cubic PuAl3 in #221
functional: HSE12
remark: not the ground state
density of states within about 0.4 eV of the Fermi level: 0.698 states/eV per atom
spin polarisation near the Fermi level: 59.53 %
largest spin moment on one atom: 4.780 μB

Sc4BiSe3 in I4/mmm
functional: DFT (PBEsol)
density of states within about 0.4 eV of the Fermi level: 0.561 states/eV per atom

Cs2TaI6 in Fm-3m
functional: TPSS
density of states within about 0.4 eV of the Fermi level: 0.770 states/eV per atom

CrSnO4 in I-4m2, neutral Sn vacancy, 30-atom cell
functional: DFT (PBEsol)
density of states within about 0.4 eV of the Fermi level: 0.258 states/eV per atom
spin polarisation near the Fermi level: 76.11 %
net spin moment of the cell: 6 μB
largest spin moment on one atom: 2.055 μB

FeCo3Al2 in P4/mmm, neutral Al-on-Fe antisite, 24-atom cell
functional: r2SCAN meta-GGA
density of states within about 0.4 eV of the Fermi level: 0.310 states/eV per atom
spin polarisation near the Fermi level: 16.31 %
net spin moment of the cell: 16.12 μB
largest spin moment on one atom: 3.060 μB

orthorhombic La2AgIr3Ge4 in #21, neutral germanium on the iridium site (4-fold site), supercell size: 30 atoms
functional: r2SCAN meta-GGA
density of states within about 0.4 eV of the Fermi level: 0.491 states/eV per atom

(010)-oriented monoclinic ScBiS2 surface in #15, thickness t = 9.1 Å
functional: HSE06 hybrid DFT
density of states within about 0.4 eV of the Fermi level: 0.171 states/eV per atom

trigonal Ga4NP2Sb in #156
functional: r2SCAN meta-GGA
density of states within about 0.4 eV of the Fermi level: 0.099 states/eV per atom

PtSeTe in P-3m1, neutral Se vacancy, 24-atom cell
functional: r2SCAN+D3(BJ)
density of states within about 0.4 eV of the Fermi level: 0.337 states/eV per atom

hexagonal ordered NbS0.5Se1.5 in #187, neutral sulfur on the selenium site (site 3 of 3), supercell size: 36 atoms
functional: DFT-LDA
density of states within about 0.4 eV of the Fermi level: 0.746 states/eV per atom

hexagonal ZrWMo2S8 in #187, neutral molybdenum vacancy, supercell size: 36 atoms
functional: r2SCAN+SOC
density of states within about 0.4 eV of the Fermi level: 0.167 states/eV per atom

tetragonal Pd5CuBi in #123
functional: DFT (PBEsol)
density of states within about 0.4 eV of the Fermi level: 0.741 states/eV per atom